Simulation summary

icosahedral boron arsenide (B6As) was studied in r2SCAN+rVV10, where its heat of formation equals -0.21 eV/atom.